DFT results

According to r2SCAN+rVV10, LaSn2Sb [P4/mmm] has a modulus of rigidity of 23.0 GPa, an E-modulus of 61.3 GPa, a Poisson's ratio σ of 0.33, a density ρ of 7.51 g/cm3, a B of 59.9 GPa and a universal elastic anisotropy index of 1.2.
At the r2SCAN level, Co4RuAl5 [P4/mmm] shows a modulus of rigidity of 131 GPa, an E-modulus of 316 GPa, a Poisson's ratio σ of 0.21, a density ρ of 6.63 g/cm3, a B of 179 GPa and a universal elastic anisotropy index of 0.14.
According to r2SCAN, TlCuPSe3 [P2_1/c] has a modulus of rigidity of 9.4 GPa, an E-modulus of 24.8 GPa, a Poisson's ratio σ of 0.32, a density ρ of 5.78 g/cm3, a B of 21.9 GPa and a universal elastic anisotropy index of 8.2.
According to r2SCAN, Co2RuZnC [P4/mmm] has a modulus of rigidity of 96.9 GPa, an E-modulus of 253 GPa, a Poisson's ratio σ of 0.30, a density ρ of 8.75 g/cm3, a B of 214 GPa and a universal elastic anisotropy index of 0.84.
At the r2SCAN level, Sr2Ni3ZnGe4 [P-4m2] shows a modulus of rigidity of 47.3 GPa, an E-modulus of 121 GPa, a Poisson's ratio σ of 0.28, a density ρ of 6.61 g/cm3, a B of 90.0 GPa and a universal elastic anisotropy index of 0.36.
At the r2SCAN+rVV10 level, Ba2ZnPN [P2_1/m] shows a modulus of rigidity of 25.8 GPa, an E-modulus of 66.1 GPa, a Poisson's ratio σ of 0.28, a density ρ of 5.18 g/cm3, a B of 49.6 GPa and a universal elastic anisotropy index of 0.52.
At the r2SCAN level, AgGaSn [Cm] shows a modulus of rigidity of 18.1 GPa, an E-modulus of 49.8 GPa, a Poisson's ratio σ of 0.38, a density ρ of 7.99 g/cm3, a B of 67.3 GPa and a universal elastic anisotropy index of 1.2.
At the r2SCAN+rVV10 level, K2PdBr4 (potassium tetrabromopalladate(II)) [P4/mmm] shows a modulus of rigidity of 8.7 GPa, an E-modulus of 21.9 GPa, a Poisson's ratio σ of 0.26, a density ρ of 3.67 g/cm3, a B of 14.9 GPa and a universal elastic anisotropy index of 0.42. As measured, it has a density of 3.559 g/cm³.
At the r2SCAN level, Sr3Ga4Ge4 [C2/m] shows a modulus of rigidity of 31.5 GPa, an E-modulus of 78.6 GPa, a Poisson's ratio σ of 0.25, a density ρ of 5.31 g/cm3, a B of 51.2 GPa and a universal elastic anisotropy index of 0.48.
According to r2SCAN, ZrTaFe [Imma] has a modulus of rigidity of 63.0 GPa, an E-modulus of 166 GPa, a Poisson's ratio σ of 0.31, a density ρ of 10.4 g/cm3, a B of 147 GPa and a universal elastic anisotropy index of 0.37.
At the r2SCAN level, Hf6ON [P-31c] shows a modulus of rigidity of 84.5 GPa, an E-modulus of 215 GPa, a Poisson's ratio σ of 0.27, a density ρ of 13.3 g/cm3, a B of 159 GPa and a universal elastic anisotropy index of 0.08.
According to r2SCAN, Cd4Be3Si3O12Te [P-43n] has a modulus of rigidity of 43.8 GPa, an E-modulus of 117 GPa, a Poisson's ratio σ of 0.34, a density ρ of 4.61 g/cm3, a B of 121 GPa and a universal elastic anisotropy index of 0.18.